{"formula": "Al₄SnSe₇", "sg": "Pc", "case": "Al interstitial (Alᵢ), at the defect's most favorable μ limit", "xc": "r²SCAN+rVV10 with HSE06 band edges", "remark": "further charges may be stable", "ΔH_f (E_F = E_VBM + E_g/2) [eV]": 1.67}